With r2SCAN meta-GGA, we obtain for Zn2InAl2 in I4/mmm an average partial charge on zinc by Bader partitioning of -0.93 e, an average partial charge on indium by Bader partitioning of 0.35 e and an average partial charge on aluminum by Bader partitioning of 0.75 e.
Calculations on Li4ScF7 in F-43m with r2SCAN meta-GGA yield an average partial charge on lithium by Bader partitioning of 0.91 e, an average partial charge on scandium by Bader partitioning of 2.27 e and an average partial charge on fluorine by Bader partitioning of -0.84 e.
Calculations on ZrCo2Ni4 in I4/mmm with r2SCAN meta-GGA yield an average partial charge on zirconium by Bader partitioning of 1.70 e, an average partial charge on cobalt by Bader partitioning of 0.05 e and an average partial charge on nickel by Bader partitioning of -0.45 e.
Calculations on Sr3SeF3 in R-3 with r2SCAN meta-GGA yield an average partial charge on strontium by Bader partitioning of 1.54 e, an average partial charge on selenium by Bader partitioning of -1.51 e and an average partial charge on fluorine by Bader partitioning of -0.89 e.
With r2SCAN+U, we obtain for FeVMoO7 in P-1 an average partial charge on iron by Bader partitioning of 2.04 e, an average partial charge on vanadium by Bader partitioning of 2.32 e, an average partial charge on molybdenum by Bader partitioning of 2.79 e and an average partial charge on oxygen by Bader partitioning of -1.02 e.
Calculations on YZrGa4 in I-4m2 with r2SCAN meta-GGA yield an average partial charge on yttrium by Bader partitioning of 1.63 e, an average partial charge on zirconium by Bader partitioning of 1.45 e and an average partial charge on gallium by Bader partitioning of -0.77 e.
With r2SCAN meta-GGA, we obtain for SrTiTeO6 in P312 an average partial charge on strontium by Bader partitioning of 1.72 e, an average partial charge on titanium by Bader partitioning of 2.35 e, an average partial charge on tellurium by Bader partitioning of 3.44 e and an average partial charge on oxygen by Bader partitioning of -1.25 e.
Calculations on AgHfTeO6 in C2/c with r2SCAN meta-GGA yield an average partial charge on silver by Bader partitioning of 1.13 e, an average partial charge on hafnium by Bader partitioning of 2.72 e, an average partial charge on tellurium by Bader partitioning of 3.42 e and an average partial charge on oxygen by Bader partitioning of -1.21 e.